- ReCuO4 (space group Fd-3m, No. 227): GGA-PBEsol electron effective mass 2.48 electron masses